DFT results

SnAsSe3, two-dimensional crystal, two layers, turned 180°, Se over Se; BEEF-vdW; density of states within about 0.2 eV of the Fermi level 0.602 states/eV per atom; binding energy of the two layers 0.168 J/m²
Co2AsTe2, two-dimensional crystal, two layers, parallel, Te over Te; LDA; density of states within about 0.2 eV of the Fermi level 0.605 states/eV per atom; binding energy of the two layers 0.138 J/m²
PbZnSe2, two-dimensional crystal, two layers, parallel, Se over Se; r²SCAN+rVV10; density of states within about 0.2 eV of the Fermi level 0.358 states/eV per atom; binding energy of the two layers 0.482 J/m²
InSb2Se, sheet, two layers, turned 180°, Sb over Se; rVV10; density of states within about 0.2 eV of the Fermi level 0.419 states/eV per atom
Ta2CSeTe, two-dimensional crystal, two layers, parallel, Te over C; r²SCAN+rVV10; density of states within about 0.2 eV of the Fermi level 0.187 states/eV per atom
NiTe, two-dimensional crystal, two layers, parallel, Te over Ni; r²SCAN+D3(BJ); density of states within about 0.2 eV of the Fermi level 0.741 states/eV per atom; binding energy of the two layers 0.630 J/m²
TaNbCSe2, two-dimensional crystal; HSE06+D3(BJ) (remark: doubtful); density of states within about 0.2 eV of the Fermi level 0.179 states/eV per atom
Mn2SSe2, two-dimensional crystal; SOGGA; density of states within about 0.2 eV of the Fermi level 0.458 states/eV per atom; spin polarisation near the Fermi level 29.96 %; largest spin moment on one atom 3.725 μB
Ti2PSe2, sheet, two layers, parallel, Se over Ti; TM; density of states within about 0.2 eV of the Fermi level 0.395 states/eV per atom
PbSnSe2, two-dimensional crystal, two layers, turned 180°, Pb over a deeper Se; r2SCAN; density of states within about 0.2 eV of the Fermi level 0.282 states/eV per atom
Ni2AsSe2, two-dimensional crystal; r²SCAN+D3(BJ); density of states within about 0.2 eV of the Fermi level 0.451 states/eV per atom
HfBiTe, two-dimensional crystal, two layers, parallel, Te over Te; r²SCAN+D3(BJ); density of states within about 0.2 eV of the Fermi level 0.414 states/eV per atom; binding energy of the two layers 0.431 J/m²
Ni3GeTe2, two-dimensional crystal; r²SCAN+D3(BJ); density of states within about 0.2 eV of the Fermi level 0.539 states/eV per atom
NbSeTe, two-dimensional crystal, two layers, turned 180°, Se over a hollow; LDA; density of states within about 0.2 eV of the Fermi level 1.007 states/eV per atom
Ni2SnTe2, two-dimensional crystal; rev-vdW-DF2; density of states within about 0.2 eV of the Fermi level 0.543 states/eV per atom
Mn2Ga2Se5, two-dimensional crystal, two layers, parallel, Se over Se; rVV10; density of states within about 0.2 eV of the Fermi level 0.282 states/eV per atom; largest spin moment on one atom 4.260 μB; binding energy of the two layers 0.228 J/m²